Calculated properties

* elementary step CHCHC(ad) → CHC(ad) + CH(ad) on TiSi(210) terminated by Si atoms (axis order b < c < a): rev-vdW-DF2 carbon–carbon distance in the transition structure (bond being broken) 2.10 angstrom, imaginary frequency of the transition state (magnitude, rigid slab) 371 cm⁻¹, net Bader charge on the adsorbate in the activated complex -2.67 e, zero-point energy correction to the forward activation energy -0.10 eV
* CCHCHCHCCHCH2CO* → CH2CHCCHCHCHC* + CO* on Rh(111): rev-vdW-DF2 carbon–carbon distance in the transition structure (bond being broken) 1.92 angstrom, imaginary frequency of the transition state (magnitude, rigid slab) 415 cm⁻¹, net Bader charge on the adsorbate in the activated complex -0.90 e, zero-point energy correction to the forward activation energy -0.07 eV
* reaction C2* → 2 C* on Mo/N-terminated β-Mo2N(001): rev-vdW-DF2 (remark: the saddle has no imaginary mode on a rigid slab; a lower path, on which other bonds change too, may exist) carbon–carbon distance in the transition structure (bond being broken) 1.93 angstrom, net Bader charge on the adsorbate in the activated complex -1.25 e, zero-point energy correction to the forward activation energy -0.06 eV
* CCHCHCC(ads) → CHCHCC(ads) + C(ads) on mixed-terminated (Al/Rh) RhAl(110): rev-vdW-DF2 (remark: the barrier may be too low, as DFT didn't follow the whole path) carbon–carbon distance in the transition structure (bond being broken) 2.23 angstrom, imaginary frequency of the transition state (magnitude, rigid slab) 211 cm⁻¹, net Bader charge on the adsorbate in the activated complex -1.92 e, zero-point energy correction to the forward activation energy -0.08 eV
* reaction acac* → CH3C(CH)O* + CH3CO* on Ni/Si-terminated NiSi(111), acac: acetylacetonate: rev-vdW-DF2 (remark: the barrier may be too low, as DFT didn't follow the whole path) carbon–carbon distance in the transition structure (bond being broken) 2.30 angstrom, imaginary frequency of the transition state (magnitude, rigid slab) 152 cm⁻¹, net Bader charge on the adsorbate in the activated complex -2.37 e, zero-point energy correction to the forward activation energy -0.06 eV
* the reaction CCH2CH2CCCHCHC* → CCH2CH2C* + CCHCHC* on Ir(111) precovered with 5.8 O per nm², 1.03 nm² cell: rev-vdW-DF2 (remark: the barrier may be too high, as the path starts above the reactants' lowest state; the layer rearranges into a higher form than its reference, and a lower one may exist) carbon–carbon distance in the transition structure (bond being broken) 1.94 angstrom, imaginary frequency of the transition state (magnitude, rigid slab) 531 cm⁻¹, net Bader charge on the adsorbate in the activated complex -0.80 e, zero-point energy correction to the forward activation energy -0.11 eV
* splitting of CH2CHCH* into C2H2* and CH2* on the NiSi2(111) surface with silicon as the outermost layer: rev-vdW-DF2 carbon–carbon distance in the transition structure (bond being broken) 2.38 angstrom, imaginary frequency of the transition state (magnitude, rigid slab) 339 cm⁻¹, net Bader charge on the adsorbate in the activated complex -2.04 e, zero-point energy correction to the forward activation energy -0.12 eV
* the reaction (Cp)* → CHCHCHCHCH* on Al-terminated θ-CuAl2(001): rev-vdW-DF2 carbon–carbon distance in the transition structure (bond being broken) 2.34 angstrom, imaginary frequency of the transition state (magnitude, rigid slab) 359 cm⁻¹, net Bader charge on the adsorbate in the activated complex -2.22 e, zero-point energy correction to the forward activation energy -0.13 eV